Simulation summary

We ran HSE06 on r2SCAN geometries on an O atom (bonded to 1 In and 2 Ga; 3.78 Å from the defect) at interstitial H (charge -1; as H on metal; nearest metals In at 1.9 Å, Ga at 1.9 Å, Zn at 2.0 Å, Ga at 3.1 Å and Ga at 3.3 Å) in a-In–Ga–Zn–O with cation ratio In:Ga:Zn = 1:3:2 (remark: such values missed their lab check; a learned potential made the glass; usually not the lowest form at this charge) and found that its C_Q (e²qQ/h) of ¹⁷O is 5.42 MHz. When an O atom (bonded to 2 Ga; to 3 Ga without the defect; 3.73 Å from the defect) at interstitial H (charge -1; as a hydroxyl; nearest metals Zn at 2.3 Å, Ga at 2.4 Å, Ga at 2.5 Å, Zn at 2.6 Å and Ga at 3.3 Å) in amorphous Ga-Zn oxide (Ga:Zn = 2:1) is calculated with r²SCAN (remark: such values missed their lab check; a learned potential made the glass; it may ionize in a larger cell; metals trap two of the electrons), the C_Q (e²qQ/h) of ¹⁷O is 6.25 MHz and the η (EFG) is 0.36. When an O atom (bonded to 3 In and 1 Ga; 3.07 Å from the defect) at an O vacancy holding two H (charge 0; as one H on metal and a hydroxyl; the missing O was bonded to 3 In; nearest metals In at 2.0 Å, In at 2.2 Å, In at 2.3 Å, Zn at 3.0 Å and In at 3.2 Å) in glassy InGaZnO₄ is calculated with r²SCAN (remark: such values missed their lab check; a learned potential made the glass; includes a lasting rearrangement of the glass), the C_Q (e²qQ/h) of ¹⁷O is 2.86 MHz and the η (EFG) is 0.43. When an O atom (bonded to 3 Ga at 1.85 Å) in glassy Ga₂O₃ (melt-quench model no. 6, without defects) is calculated with HSE06 on r2SCAN geometries (remark: such values missed their lab check; a learned potential made the glass), the C_Q (e²qQ/h) of ¹⁷O is 5.84 MHz. We ran HSE06 on r2SCAN geometries on an O atom (bonded to 1 In and 3 Ga at 1.93 to 2.43 Å) in amorphous In-Ga-O with In:Ga = 1:2 (melt-quench model no. 3, without defects) (remark: such values missed their lab check; a learned potential made the glass; the sign means little, as η is near 1) and found that its C_Q (e²qQ/h) of ¹⁷O is 2.91 MHz. When an O atom (bonded to 3 In and 1 Ga; 3.17 Å from the defect) at an O vacancy (charge +2; the missing O was bonded to 1 In and 2 Ga; nearest metals In at 2.2 Å, Ga at 2.4 Å, Ga at 3.2 Å, In at 3.7 Å and Ga at 3.8 Å) in a-In–Ga–Zn–O with cation ratio In:Ga:Zn = 3:2:1 is calculated with HSE06 on r2SCAN geometries (remark: such values missed their lab check; a learned potential made the glass), the C_Q (e²qQ/h) of ¹⁷O is 1.49 MHz. We ran r²SCAN on an O atom (bonded to 2 Ga and 1 Zn; 3.74 Å from the defect) at interstitial H (charge +1; as a hydroxyl; nearest metals Zn at 2.2 Å, Zn at 2.4 Å, Ga at 2.4 Å, In at 2.7 Å and Zn at 2.8 Å) in a-In–Ga–Zn–O with cation ratio In:Ga:Zn = 1:3:6 (remark: such values missed their lab check; a learned potential made the glass) and found that its C_Q (e²qQ/h) of ¹⁷O is 3.88 MHz and its η (EFG) is 0.78. We ran HSE06 on r2SCAN geometries on an O atom (bonded to 3 Ga at 1.89 to 1.98 Å) in amorphous In-Ga-O with In:Ga = 1:5 (melt-quench model no. 3, without defects) (remark: such values missed their lab check; a learned potential made the glass) and found that its C_Q (e²qQ/h) of ¹⁷O is 5.23 MHz. When an O atom (bonded to 2 Ga and 2 Zn; 3.12 Å from the defect) (the lower in coupling of 2 such) at an O vacancy holding two H (charge 0; as two H on metals; the missing O was bonded to 2 Ga and 1 Zn; nearest metals Ga at 1.8 Å, Ga at 1.9 Å, Zn at 2.4 Å, Zn at 2.6 Å and Ga at 3.4 Å) in amorphous Ga-Zn-O with Ga:Zn = 1:1 is calculated with HSE06 on r2SCAN geometries (remark: such values missed their lab check; a learned potential made the glass; includes a lasting rearrangement of the glass; the sign means little, as η is near 1), the C_Q (e²qQ/h) of ¹⁷O is -2.99 MHz. When an O atom (bonded to 2 In and 2 Ga; to 2 In and 1 Ga without the defect; 3.65 Å from the defect) at an O vacancy holding one H (charge -1; as H on metal; the missing O was bonded to 1 In, 2 Ga and 1 Zn; nearest metals In at 1.6 Å, Ga at 2.0 Å, Ga at 2.1 Å, Zn at 2.7 Å and Ga at 3.5 Å) in amorphous In-Ga-Zn oxide (In:Ga:Zn = 2:3:1) is calculated with r²SCAN (remark: such values missed their lab check; a learned potential made the glass; it may ionize in a larger cell; metals trap two of the electrons, and in HSE06 such forms are almost never as stable as charge +1), the C_Q (e²qQ/h) of ¹⁷O is -2.81 MHz and the η (EFG) is 0.38. We ran HSE06 on r2SCAN geometries on an O atom (bonded to 2 In and 1 Ga at 1.89 to 2.19 Å) in a-In–Ga–Zn–O with cation ratio In:Ga:Zn = 10:1:1 (melt-quench model no. 5, without defects) (remark: such values missed their lab check; a learned potential made the glass) and found that its C_Q (e²qQ/h) of ¹⁷O is 5.27 MHz. We ran LAK on r2SCAN geometries on an O atom (bonded to 2 In and 2 Zn; 3.97 Å from the defect) at an O vacancy with one H 3.8 Å away (charge -1; as H on metal; the missing O was bonded to 3 In and 1 Zn; the metals nearest to the vacant site are Zn at 1.8 Å, In at 1.8 Å, In at 2.2 Å, Zn at 2.9 Å and In at 3.2 Å) in amorphous In-Zn-O with In:Zn = 2:1 (remark: such values missed their lab check; a learned potential made the glass; it may ionize in a larger cell; metals trap two of the electrons, and in HSE06 such forms are almost never as stable as charge +1; the sign means little, as η is near 1) and found that its C_Q (e²qQ/h) of ¹⁷O is 3.09 MHz.